First-principles data

- the aqueous equilibrium [TeO(OH)2(H2O)2] + H3PO4 ⇌ [Te(H2PO4)(OH)3(H2O)] + H2O, ligand, in any protonation state: phosphate: r2SCAN-D4/SMD//B3LYP-D4 with 12 explicit outer waters (remark: not checked against measurements, and ωB97M-V/SMD's mean absolute error on binding constants is 2.5 log units) log10 equilibrium constant (25 °C) -1.7
- conversion of [TiO(OH)₄]²⁻ and C₇H₆O₃ to [Ti(C₇H₄O₃)(OH)₄]²⁻ and H₂O in the aqueous phase, ligand, in any protonation state: salicylate: PBE0-D3(BJ)/SMD//B3LYP-D4 with no outer waters (remark: not checked against measurements, and ωB97M-V/SMD's mean absolute error on binding constants is 9.3 log units) log10 equilibrium constant (25 °C) 12.5